Computed values

Crystal & Symmetry & Method & Result \\
\hline
GdTa$_{3}$O$_{9}$ & No. 62 & r²SCAN & m$_{e}$*[010] 0.56 mₑ; electron effective mass along c 4.5 mₑ; a-axis electron effective mass 12 mₑ \\
RbTl(HF$_{2}$)$_{2}$ & No. 97 & r²SCAN & in-plane (ab) electron effective mass 1.5 mₑ; electron effective mass along c 0.98 mₑ \\
ThPaN$_{3}$ & No. 62 & r²SCAN & electron effective mass along c 4.4 mₑ; a-axis electron effective mass 7.8 mₑ; m$_{e}$*[010] 10 mₑ \\
Ca$_{2}$CdO$_{2}$Cl$_{2}$ & No. 12 & r²SCAN & m$_{n}$* at 19° to the bc-plane normal 0.44 mₑ; m$_{e}$*[010] 0.52 mₑ; electron m* at 19° relative to the c axis 0.53 mₑ \\
Fe$_{4}$Ti$_{2}$O$_{9}$ & No. 2 & r2SCAN+U & m$_{e}$* at 27° from b 26 mₑ; m$_{e}$* at 12° from [011] 40 mₑ; m$_{n}$* at 11° to the bc-plane normal 45 mₑ \\
CsRb$_{3}$Ag$_{2}$P$_{2}$ & No. 6 & r2SCAN+rVV10 & m$_{e}$*[010] 0.26 mₑ; m$_{e}$* at 15° from [10−1] 0.55 mₑ; m$_{e}$* at 13° from [101] 0.68 mₑ \\
C6H4CrErNO6 & P212121 & r2SCAN+rVV10 & a-axis electron effective mass 7.2 mₑ; m$_{e}$*[010] 11 mₑ \\
rubidium barium phosphate (RbBaPO$_{4}$) & No. 62 & r²SCAN & m$_{e}$*[010] 0.44 mₑ; electron effective mass along c 0.47 mₑ; a-axis electron effective mass 0.57 mₑ \\
CsGaPu$_{2}$Cl$_{8}$ & No. 10 & r2SCAN+rVV10 & electron effective mass along c 9.7 mₑ; m$_{e}$*[010] 13 mₑ \\
Cs(O$_{2}$)$_{4}$ & No. 71 & r2SCAN+rVV10 & m$_{e}$*[010] 4.4 mₑ; a-axis electron effective mass 5.7 mₑ; electron effective mass along c 6.0 mₑ \\
CsRb$_{2}$GaAs$_{2}$ & No. 72 & r2SCAN+rVV10 & a-axis electron effective mass 0.18 mₑ; m$_{e}$*[010] 0.19 mₑ; electron effective mass along c 0.20 mₑ \\
C$_{16}$H$_{12}$O$_{5}$S & No. 2 & r2SCAN+rVV10 & m$_{e}$* at 18° from [11−1] 8.4 mₑ; m$_{e}$* at 15° from [011] 29 mₑ \\